First-principles data

| Compound | Space group | System | Theory | Remark | Result |
|---|---|---|---|---|---|
| Al4Ni3Pt | I4/mmm | neutral Ni antisite on the Pt site (Ni_{Pt}), 32 atoms per supercell, pure elements as reference | mBEEF | doubtful: it includes the strain energy of another functional's geometry | formation energy 1.00 eV |
| AlCa2Ge4Pt3 | P-4m2 | - | r2SCAN+SOC | - | D(E) averaged from about 0.4 eV below to about 0.4 eV above E_F 0.384 states/eV per atom |